Calculated properties

| formula | symmetry | system | theory | result |
|---|---|---|---|---|
| TbPO4 | I41/amd | - | r²SCAN | calculated density 5.82 g/cm3; energy relative to competing phases -200 meV atom⁻¹ |
| Li3Cu3Al2 | R3m | - | r²SCAN | calculated density 4.25 g/cm3; energy relative to competing phases 4 meV atom⁻¹; crystal binding energy relative to isolated atoms 3.14 eV/atom; density of states at the Fermi energy 0.29 per eV per atom |
| Ti$_{3}$WC$_{4}$ | #166 | - | r2SCAN+rVV10 | calculated density 7.70 g/cm3; energy relative to competing phases 57 meV atom⁻¹; crystal binding energy relative to isolated atoms 7.53 eV/atom; density of states at the Fermi energy 0.23 per eV per atom |
| InBi$_{2}$Te | #123 | - | r2SCAN+rVV10 | calculated density 8.58 g/cm3; energy relative to competing phases 96 meV atom⁻¹; crystal binding energy relative to isolated atoms 2.69 eV/atom; density of states at the Fermi energy 0.56 per eV per atom |
| Zr2CH | P3m1 | - | r²SCAN | calculated density 6.14 g/cm3; energy relative to competing phases 24 meV atom⁻¹; crystal binding energy relative to isolated atoms 6.15 eV/atom; density of states at the Fermi energy 0.45 per eV per atom |
| TiNb3O6 | R-3 | - | r²SCAN | calculated density 5.37 g/cm3; energy relative to competing phases -53 meV atom⁻¹; crystal binding energy relative to isolated atoms 6.89 eV/atom |
| Zr$_{2}$Ir | #227 | - | r²SCAN | calculated density 10.19 g/cm3; energy relative to competing phases 71 meV atom⁻¹; crystal binding energy relative to isolated atoms 6.86 eV/atom; density of states at the Fermi energy 1.03 per eV per atom |
| ZnAlSbS | #160 | - | r²SCAN | calculated density 4.14 g/cm3; energy relative to competing phases 77 meV atom⁻¹; crystal binding energy relative to isolated atoms 3.19 eV/atom |
| Mn$_{3}$In$_{2}$F$_{8}$ | #12 | - | r2SCAN+U+rVV10 | calculated density 3.91 g/cm3; energy relative to competing phases 88 meV atom⁻¹ |
| Be$_{7}$FeAl$_{8}$Si$_{8}$N$_{24}$ | #1 | - | r²SCAN | calculated density 3.37 g/cm3; energy relative to competing phases 59 meV atom⁻¹; crystal binding energy relative to isolated atoms 5.79 eV/atom |
| Ba$_{2}$Ni$_{2}$CuN$_{2}$ | #64 | - | r²SCAN | calculated density 5.83 g/cm3; energy relative to competing phases 53 meV atom⁻¹; crystal binding energy relative to isolated atoms 4.29 eV/atom; density of states at the Fermi energy 0.30 per eV per atom |
| BaBeF4 | Pnma | - | r²SCAN | calculated density 4.49 g/cm3; energy relative to competing phases -98 meV atom⁻¹; crystal binding energy relative to isolated atoms 5.50 eV/atom |
| Ti$_{3}$VN$_{4}$ | #221 | - | r²SCAN | calculated density 5.54 g/cm3; energy relative to competing phases 1 meV atom⁻¹; crystal binding energy relative to isolated atoms 6.53 eV/atom; density of states at the Fermi energy 0.29 per eV per atom |
| spinel Lu$_{2}$MgS$_{4}$ | - | - | r2SCAN+rVV10 | calculated density 5.14 g/cm3; energy relative to competing phases -6 meV atom⁻¹; crystal binding energy relative to isolated atoms 5.49 eV/atom |
| Th$_{4}$GeSb$_{3}$ | #13 | - | r²SCAN | calculated density 9.02 g/cm3; energy relative to competing phases 2 meV atom⁻¹; crystal binding energy relative to isolated atoms 5.49 eV/atom; density of states at the Fermi energy 0.53 per eV per atom |
| Ta$_{54}$S | #123 | without spin polarization | r²SCAN | calculated density 16.43 g/cm3; crystal binding energy relative to isolated atoms 7.82 eV/atom; density of states at the Fermi energy 1.116 per eV per atom |